{"compound": "Cu3Au-type Mn₃Ge", "system": "-2.4% uniaxial strain along [001]", "method": "LAK", "remark": "doubtful", "E_strain [meV/atom]": 0.522, "stress along the uniaxial loading direction (positive for tension) [GPa]": -0.665}
{"compound": "Ca3Sn2PbTe6", "space_group": "C2/m", "system": "+1% biaxial strain in the (001) plane", "method": "r2SCAN", "E_strain [meV/atom]": 1.774, "avg. in-plane stress (+ = tension) [GPa]": 0.842}
{"compound": "cubic NaRa₂O₆Br", "space_group": "Fm-3m", "system": "-1% biaxial strain in the (001) plane", "method": "PBEsol", "E_strain [meV/atom]": 1.389, "avg. in-plane stress (+ = tension) [GPa]": -1.583}
{"compound": "monoclinic In₅GaAsPSb₄", "space_group": "Cm", "system": "+1% uniaxial strain along [100]", "method": "PET-MAD-S 1.6 (machine-learned potential)", "E_strain [meV/atom]": 0.435, "stress along the uniaxial loading direction (positive for tension) [GPa]": 0.452}
{"compound": "trigonal Ge₅SnS₅Te", "space_group": "P3m1", "system": "-1.2% biaxial strain in the (0001) plane", "method": "rVV10", "E_strain [meV/atom]": 1.016, "avg. in-plane stress (+ = tension) [GPa]": -0.563}
{"compound": "trigonal Ga₂AlP₃", "space_group": "P3m1", "system": "+1% biaxial strain in the (0001) plane", "method": "PBEsol", "E_strain [meV/atom]": 2.177, "avg. in-plane stress (+ = tension) [GPa]": 1.871}
{"compound": "trigonal BeZnS₂", "space_group": "P3m1", "system": "-3% uniaxial strain along [1-100], other dimensions held", "method": "MACE-MPA-0 (machine-learned potential)", "E_strain [meV/atom]": 6.545, "stress along the uniaxial loading direction (positive for tension) [GPa]": -4.131}
{"compound": "IrAsTe", "space_group": "Pmn21", "system": "-2% biaxial strain in the (100) plane", "method": "SCAN+rVV10", "E_strain [meV/atom]": 16.83, "avg. in-plane stress (+ = tension) [GPa]": -6.935}
{"compound": "tetragonal Sr₂CuInO₃S", "space_group": "P4/nmm", "system": "-0.8% biaxial strain in the (001) plane", "method": "r2SCAN+D3(BJ)-ATM", "E_strain [meV/atom]": 1.259, "avg. in-plane stress (+ = tension) [GPa]": -1.582}
{"compound": "tetragonal Ba₃In₂O₆", "space_group": "I4/mmm", "system": "+3% shear strain between [110] and [001]", "method": "BEEF-vdW", "E_strain [meV/atom]": 1.897, "τ_shear [GPa]": 1.116}
{"compound": "monoclinic ordered Hf₀.₅Zr₀.₅S₁.₅Se₀.₅", "space_group": "Pm", "system": "-1% uniaxial strain along [001]", "method": "rVV10", "E_strain [meV/atom]": 0.884, "stress along the uniaxial loading direction (positive for tension) [GPa]": -1.194}
{"compound": "beta-cristobalite SiO₂", "space_group": "I-42d", "system": "+0.8% biaxial strain in the (001) plane", "method": "PBEsol", "E_strain [meV/atom]": 0.161, "avg. in-plane stress (+ = tension) [GPa]": 0.322}
{"compound": "orthorhombic ordered Sn₀.₃₇₅Si₀.₁₂₅Ge₀.₅", "space_group": "Amm2", "system": "+0.5% biaxial strain in the (100) plane", "method": "HSE06", "E_strain [meV/atom]": 0.563, "avg. in-plane stress (+ = tension) [GPa]": 0.642}
{"compound": "tetragonal ordered Mg₀.₅Cd₀.₂₅Zn₀.₂₅O", "space_group": "P-4m2", "system": "+3% biaxial strain in the (001) plane, other dimensions held", "method": "rMS-RPBEl", "E_strain [meV/atom]": 15.95, "avg. in-plane stress (+ = tension) [GPa]": 6.059}
{"compound": "trigonal ordered Zn₀.₅Hg₀.₅Se₀.₅Te₀.₅", "space_group": "P3m1", "system": "-1.5% biaxial strain in the (001) plane", "method": "PBEsol", "E_strain [meV/atom]": 3.472, "avg. in-plane stress (+ = tension) [GPa]": -1.333}
{"compound": "tetragonal ordered YSc₀.₅In₀.₅N₂", "space_group": "P4mm", "system": "-2% biaxial strain in the (001) plane", "method": "r2SCAN", "E_strain [meV/atom]": 11.90, "avg. in-plane stress (+ = tension) [GPa]": -6.957}